Computed values

Calculations on ScZrZn6 (space group P-6m2) with r²SCAN yield a quadrupole coupling size (Zr) of 22.7 MHz and a highest NQR line (Zr) of 6.81 MHz.
Calculations on LaPd4Cu (space group Cmmm) with r²SCAN yield a quadrupole coupling size (Cu) of 20.9 MHz and a highest NQR line (Cu) of 11.6 MHz.
Calculations on Ca2ScSbO6 (space group C2/m) with r²SCAN yield a quadrupole coupling size (Sc) of 5.16 MHz, a highest NQR line (Sc) of 1.08 MHz, a field gradient Vzz (Sb) of -1.03 ×10²¹ V/m², a field gradient's asymmetry (Sb) of 0.55, a quadrupole coupling size (Sb) of 13.5 MHz and a highest NQR line (Sb) of 3.85 MHz.
Calculations on NaAg2NiCl6 (space group P1) with r²SCAN+U yield a quadrupole coupling size (Ni) of 6.44 MHz and a highest NQR line (Ni) of 3.22 MHz.
Calculations on Ba2MnNbO6 (space group C2/c) with r²SCAN+U yield a quadrupole coupling size (Mn) of 25.1 MHz, a highest NQR line (Mn) of 7.29 MHz, a field gradient Vzz (Nb) of 2.30 ×10²¹ V/m², a field gradient's asymmetry (Nb) of 0.20, a quadrupole coupling size (Nb) of 17.8 MHz and a highest NQR line (Nb) of 2.95 MHz.
Calculations on alpha-Na2MgPb with r²SCAN yield a quadrupole coupling size (Mg) of 12.5 MHz, a highest NQR line (Mg) of 3.76 MHz, a field gradient Vzz (Pb) of 7.65 ×10²¹ V/m² and a field gradient's asymmetry (Pb) of 0.00.
Calculations on Au6GeBi2 (space group P-3m1) with r²SCAN yield a quadrupole coupling size (Bi) of 59.6 MHz and a highest NQR line (Bi) of 9.93 MHz.
With r²SCAN+U, we obtain for Rb2CrCl2F4 (space group I4/mmm) a quadrupole coupling size (Cr) of 22.9 MHz, a highest NQR line (Cr) of 11.5 MHz, a field gradient Vzz (Cl) of 13.5 ×10²¹ V/m², a field gradient's asymmetry (Cl) of 0.00, a quadrupole coupling size (Cl) of 26.7 MHz and a highest NQR line (Cl) of 13.3 MHz.
Calculations on ZrNb2V9 (space group R-3m) with r²SCAN yield a quadrupole coupling size (Nb) of 29.0 MHz and a highest NQR line (Nb) of 4.84 MHz.
Calculations on RbSb4F13 (space group I4/m) with r²SCAN+rVV10 yield a quadrupole coupling size (Sb) of 492 MHz and a highest NQR line (Sb) of 147 MHz.
Calculations on Sr2Cu2Ga (space group Immm) with r²SCAN yield a quadrupole coupling size (Cu) of 29.8 MHz, a highest NQR line (Cu) of 14.9 MHz, a field gradient Vzz (Ga) of 3.67 ×10²¹ V/m², a field gradient's asymmetry (Ga) of 0.49, a quadrupole coupling size (Ga) of 15.2 MHz and a highest NQR line (Ga) of 7.88 MHz.
Calculations on Cs2NiP2S6 (space group P2_1/c) with r²SCAN+rVV10 yield a quadrupole coupling size (Ni) of 12.6 MHz, a highest NQR line (Ni) of 6.45 MHz, a field gradient Vzz (P) of -1.53 ×10²¹ V/m² and a field gradient's asymmetry (P) of 0.51.